Simulation summary

* tetragonal NiFe₂Mn (#123), biaxially strained by +1.6% in the (001) plane: HSE12s DOS near EF (about ±0.2 eV) 0.335 states/eV per atom, spin polarization near EF -48.37 %, largest local spin magnetic moment μ_spin 3.640 μB
* cubic C₄H₆AuF₆N₂P (#205), -1% uniaxial strain parallel to [110]: rVV10 (remark: doubtful: the cell may not be fully relaxed) energy relative to the unstrained structure 0.085 meV/atom
* tetragonal CuUAs₂ (#129): HSE06 (remark: doubtful: it includes the strain energy of another functional's geometry) formation energy per atom -0.8 eV atom⁻¹
* vacancy-ordered double perovskite Rb₂SeBr₆ (#225): HSEsol theoretical band-gap energy 2.5 eV